Within DD-RSH-CAM, Zn3S2Te (space group I-4m2) ([001] axis strained uniaxially by -0.5%) is found to have a calculated band gap Eg of 2.46 eV.
Within PBEsol, B2 WMo (space group Pm-3m) is found to have a density of states within about 0.2 eV of the Fermi energy of 0.518 states/eV per atom, a mean magnitude of the group velocity on the Fermi surface of 6.427 10⁵ m/s, a polarization-averaged intraband plasma energy of 7.669 eV, an orientation-averaged ρλ product of 6.994 10⁻¹⁶ Ω m² and a relative energy E_rel (reference: Cmmm structure) of -10.70 meV/atom.
Zn4MgSe3Te2 (space group R3m) was studied in PBEsol (remark: doubtful), where its mean high-frequency relative permittivity equals 7.548, its mean κ_lat (T = 300 K) equals 8.283 W/m·K, its κL perpendicular to c at 300 K equals 9.589 W/m·K, its κL along the c axis at 300 K equals 5.671 W/m·K, its mean phonon thermal conductivity κph at 300 K, excluding phonon-isotope scattering equals 8.586 W/m·K and its directionally averaged long-wavelength refractive index equals 2.747.
Within HSE06, InHfSe (space group P4/nmm) is found to have a density of states within about 0.2 eV of the Fermi energy of 0.286 states/eV per atom.
Within optPBE-vdW, ZnNaCsS2 (space group C2/c) is found to have a volume of 27.1 Å3/atom.
NiIrNb6 (space group Pm-3) was studied in r²SCAN, where its unit-cell parameter a equals 5.111 Å, its D_calc equals 10.05 g/cm^3 and its mean nearest-neighbour (NN) spacing equals 2.629 Å.
Within PET-MAD-S 1.6 (machine-learned potential), CdCu2GeTeSSe2 (space group Cm) is found to have a volume of 23.5 Å3/atom.
Within r2SCAN+D3(BJ)-ATM, CdGa4Sb4Te (space group R3m) is found to have an electron band mass of 0.03 mₑ.
Pd3Se2 (space group R32) (at 2.5 GPa) was studied in MACE-MPA-0 (machine-learned potential) (remark: without LO-TO splitting), where its maximum zone-center phonon frequency (no LO-TO splitting) equals 152 cm-1.
Ru4Sr2Ge2AsP (space group Amm2) was studied in r2SCAN+SOC, where its density of states within about 0.4 eV of the Fermi energy equals 0.444 states/eV per atom.
HfAsBi (space group P4/nmm) was studied in TM, where its heat of formation equals -0.26 eV per atom.
Nb2O2I3Br (space group P1) was studied in rVV10, where its heat of formation equals -1.69 eV per atom.
InO (space group I4/mmm) was studied in optB88-vdW, where its calculated band gap Eg equals 0.20 eV.
Within PET-OMat-S (machine-learned potential), Hf3S (space group R-3c) is found to have a volume of 20.8 Å3/atom.
Within HSE06, Cu4NiTa (space group F-43m) is found to have a density of states within about 0.4 eV of the Fermi energy of 0.373 states/eV per atom.
In3GaSe2S2 (space group R3m) was studied in vdW-DF-cx, where its calculated band gap Eg equals 0.60 eV.
ordered In0.5Al0.5N (space group Pmn21) ([010] axis strained uniaxially by -1.6%) was studied in PBEsol on HSE06 bands + SOC, where its 300 K electron mobility averaged over x, y and z equals 678.5 cm2/V·s, its electron mobility μe in the loading direction at T = 300 K equals 785.9 cm2/V·s, its mean electron mobility transverse to the applied stress at 300 K equals 624.9 cm2/V·s, its μp at 300 K (isotropic average) equals 46.40 cm2/V·s, its longitudinal hole mobility μh (along the stress, T = 300 K) equals 12.99 cm2/V·s and its average μh normal to the stress axis at 300 K equals 63.11 cm2/V·s.
La2CoSn (space group R3m) was studied in HSE06 (remark: doubtful: the average over energy may be far from the value at the Fermi level itself, and can even change the other way), where its density of states within about 0.2 eV of the Fermi energy equals 0.840 states/eV per atom.
Within r²SCAN, Ga5In3P2As6 (space group R3m) ((0001) in-plane biaxial strain of +0.8%) is found to have a strain energy Es of 1.400 meV/atom and an avg. in-plane stress (+ = tension) of 1.141 GPa.
Within PBEsol, ZrRhPdAu (space group Pmmm) is found to have a density of states within about 0.2 eV of the Fermi energy of 0.178 states/eV per atom, a mean magnitude of the group velocity on the Fermi surface of 3.825 10⁵ m/s, an arithmetic mean of the Voigt and Reuss shear moduli of 96.07 GPa, a polycrystalline Young's modulus (Hill) of 249.5 GPa, a Poisson's ratio (Hill) of 0.299 and a longitudinal acoustic velocity (polycrystalline average) of 5.080 km s⁻¹.
AlTiW2 (space group P42/mmc) was studied in SCAN, where its density of states within about 0.2 eV of the Fermi energy equals 1.023 states/eV per atom.
PtLaSb (space group I41md) was studied in PBEsol, where its ρλ figure of merit for basal-plane transport equals 21.76 10⁻¹⁶ Ω m², its product of resistivity and electron mean free path along the c direction equals 41.79 10⁻¹⁶ Ω m², its Poisson's ratio (Hill) equals 0.397, its longitudinal acoustic velocity (polycrystalline average) equals 3.653 km s⁻¹, its transverse elastic wave velocity in the polycrystal equals 1.508 km s⁻¹ and its Debye temperature (elastic) equals 173.4 K.
Zr3Ru3Ir3Al2In (space group Imm2) was studied in HSE06, where its volume equals 15.8 Å3/atom.
Within PET-OMat-S (machine-learned potential), InBNAs (space group R3m) is found to have a single-crystal elastic constant C44 of 26.50 GPa, a Poisson's ratio (Hill) of 0.300, a longitudinal acoustic velocity (polycrystalline average) of 5.483 km s⁻¹, a transverse elastic wave velocity in the polycrystal of 2.931 km s⁻¹ and a Debye temperature (elastic) of 393.1 K.